DFT results

Bi₂Tl₂Ca (I4/mmm) by r²SCAN -> volume per atom 33.7 Å³ per atom